DFT results

We ran r2SCAN meta-GGA on the (11-26) surface of Mn3Co4Ge (space group R-3m) and found that its surface energy is 2.37 J/m2.
When the (10-11) facet of ZrRu₆P₄ (space group P-6m2) is calculated with r2SCAN meta-GGA, the surface energy is 2.17 J/m2.
When the (10-13) facet of Fe₄AlGe (space group P3m1) is calculated with r2SCAN meta-GGA, the surface energy is 1.65 J/m2.
We ran r2SCAN+rVV10 on the (112) facet of CsAs₂Te₄ (space group P-1) (remark: perhaps lowered by a distortion) and found that its surface energy is 0.23 J/m2.
When the (010) facet of MoAl₄ (space group Cm) is calculated with r2SCAN meta-GGA, the surface energy is 1.60 J/m2.
We ran r2SCAN+rVV10 on the (001) facet of NaIn₂Ga (space group Pnma) and found that its surface energy is 0.61 J/m2.
When the (100) facet of MgMnFe (space group Amm2) is calculated with r2SCAN meta-GGA, the surface energy is 1.63 J/m2.
We ran r2SCAN meta-GGA on the (100) facet of Cs₂PbO₃ (space group Cmcm) and found that its surface energy is 0.33 J/m2.
We ran r2SCAN meta-GGA on the (103) facet of defect chalcopyrite MnGa₂Se₄ and found that its surface energy is 0.54 J/m2.
We ran r2SCAN meta-GGA on the (110) facet of BeAl₂S₄ (space group I-42m) and found that its surface energy is 0.75 J/m2.
When the (111) facet of ThIr₂Si₂ (space group P4/nmm) is calculated with r2SCAN meta-GGA, the surface energy is 1.82 J/m2.
When the (001) facet of Zr₄Cu₃ (space group I4/mmm) is calculated with r2SCAN meta-GGA, the surface energy is 1.70 J/m2.
We ran r2SCAN meta-GGA on the (110) surface of Ba4SnSb (space group I4mm) and found that its surface energy is 0.29 J/m2.
We ran r2SCAN+rVV10 on the (010) facet of HfCu (space group Cmcm) and found that its surface energy is 2.06 J/m2.
We ran r2SCAN meta-GGA on the (211) facet of TcCoSi₄ (space group I4/mcm) (no spin) and found that its surface energy is 1.37 J/m2.
When the (10-14) facet of Hf₂CN (space group R-3m) is calculated with r2SCAN meta-GGA, the surface energy is 1.74 J/m2.
When the (110) facet of LaTaN₃ (space group C2/m) is calculated with r2SCAN meta-GGA, the surface energy is 1.30 J/m2.
When the (10-14) facet of P₂Te₃ (space group R-3m) is calculated with r2SCAN+D4, the surface energy is 0.17 J/m2.
We ran r2SCAN meta-GGA on the (0001) facet of CsK₂Sc(PO₄)₂ (space group P-3m1) (remark: may be polar) and found that its surface energy is 0.83 J/m2.
When the (100) facet of cubic Pb₂ScTaO₆ is calculated with r2SCAN meta-GGA, the surface energy is 1.05 J/m2.
We ran r2SCAN meta-GGA on the (101) facet of AgZn₂GaO₄ (space group I-42m) (remark: may be polar) and found that its surface energy is 1.23 J/m2.
When the (112) facet of Ni₈Rh₃ (space group C2/m) is calculated with r2SCAN meta-GGA, the surface energy is 2.23 J/m2.
When the (11-2) facet of BaSr₂Sn₃O₉ (space group C2) is calculated with r2SCAN+rVV10, the surface energy is 1.45 J/m2.
We ran r2SCAN+rVV10 on the (110) facet of Ba₂YBiO₆ (space group Fm-3m) and found that its surface energy is 1.38 J/m2.
When the (201) surface of Sc4ZrO (space group C2/c) is calculated with r2SCAN meta-GGA, the surface energy is 1.44 J/m2.
When the (010) surface of AgMg2InSe4 (space group Cm) is calculated with r2SCAN+rVV10, the surface energy is 0.51 J/m2.
We ran r2SCAN meta-GGA on the (10-17) facet of K₄BeAs₂ (space group R-3m) and found that its surface energy is 0.29 J/m2.
We ran r2SCAN meta-GGA on the (0001) facet of SrLa₄Si₃O₁₃ (space group P6₃) and found that its surface energy is 0.95 J/m2.
We ran r2SCAN meta-GGA on the (100) facet of Ag₂HgGeSe₂S₂ (space group C2) (remark: may be polar) and found that its surface energy is 0.79 J/m2.
When the (02-27) surface of Sr3Sc4O9 (space group R3) is calculated with r2SCAN meta-GGA, the surface energy is 1.23 J/m2.
When the (010) surface of Ti3B3N (space group Cmcm) is calculated with r2SCAN+rVV10, the surface energy is 2.37 J/m2.
When the (31-2) facet of Fe₃Co₇ (space group C2/m) is calculated with r2SCAN+rVV10, the surface energy is 2.85 J/m2.